## MgZrNi4 in F-43m
BEEF-vdW results
average volume per atom: 13.7 Å^3/atom